Compound, Case, Theory, Remark, Result
reaction 2 AlH3(N(CH3)3)(g) + MoI4(g) → Mo(s) + 2 AlHI2(g) + 2 N(CH3)3(g) + 2 H2(g), -, CCSD(T) with measured sublimation enthalpies, -, ΔH_rxn(298 K) -2.74 eV
NH2 on the fully Si–Cl terminated Si(111) surface, "coverage 0.87 per nm², reacted: its N on 2 Si, inserted into a surface bond, and in the surface 1 Si-Si bond opened", rev-vdW-DF2//r²SCAN+rVV10, "not checked against measurements; electrons probably enter the slab's conduction band, so it's sensitive to the cell and method; other products may be lower", reactive adsorption energy relative to the gas-phase molecule (negative = exothermic) -1.51 eV
amorphous SiO2 with 4.1 OH per nm², "reaction O-H* + Hf(NEtMe)4 → O-Hf(NEtMe)3* + HNEtMe (Hf(NEtMe)4 = tetrakis(ethylmethylamido)hafnium) at a full inhibitor layer of acetic acid (bound by AcOH + OH* → C2H3O2* + H2O; 3.4 per nm²), less one molecule per cell,, 1.45 nm² cell", r²SCAN+rVV10, "not checked against measurements; from a constrained structure, not a true saddle; one patch of a glass that a learned potential made; the slab has a lower form", saddle-point energy relative to the isolated reactants -0.85 eV; barrier height measured from the adsorbed state 0.12 eV
the gas-phase dissociative ionization e⁻ + HCOF → FCO + H⁺ + 2 e⁻, -, ωB97M-V//ωB97X-D3(BJ), not checked against measurements, 0 K thermochemical limit for the reaction 17.76 eV